Simulation summary

- K2TlGaSe6 [Cm]: PET-OMat-S (machine-learned potential) minimum optical phonon frequency ω_min at the Γ point (imaginary modes negative) 27.00 cm⁻¹
- Pt4S5Se3 [Pm]: rVV10 minimum optical phonon frequency ω_min at the Γ point (imaginary modes negative) 33.69 cm⁻¹